Simulation summary

γ-CuTi; r2SCAN; occupation n_3d per Ti atom: 3.0; occupied Ti 3d band centre relative to E<sub>F</sub>: -1.47 eV; occupation n_3d per Cu atom: 9.7; occupied Cu 3d band centre relative to E<sub>F</sub>: -3.49 eV
C<sub>13</sub>H<sub>12</sub>O<sub>4</sub> in P2<sub>1</sub>; HSE06; computed direct band gap: 4.03 eV; computed band gap in the presence of spin-orbit coupling: 3.78 eV
Mn<sub>4</sub>CaO<sub>6</sub> in P2<sub>1</sub>; r2SCAN+U; V<sub>zz</sub> at the Ca nucleus: 3.60 ×10²¹ V/m²; EFG asymmetry (Ca): 0.96; magnitude of e²qQ/h at the Ca site: 3.55 MHz; highest NQR transition frequency for Ca: 0.685 MHz
Tl3AcU2Te6 in C2/m; r2SCAN+rVV10; a-axis hole effective mass: 1.3 mₑ; b-axis hole effective mass: 1.3 mₑ
BiZnCa in C2/m; r2SCAN+rVV10; average Bader volume per Ca atom: 15.5 Å³; average Bader volume per Zn atom: 21.6 Å³; average Bader volume per Bi atom: 45.6 Å³
IrCo in I4<sub>1</sub>/amd; r2SCAN; total magnetic moment per atom: 0.9 μ_B/atom
Na<sub>2</sub>GeP<sub>2</sub> in Ibam; HSE06; computed bandgap: 1.5 eV
Pd4AuS in C2/c; r2SCAN; DOS at the Fermi level (SOC included): 0.53 per eV per atom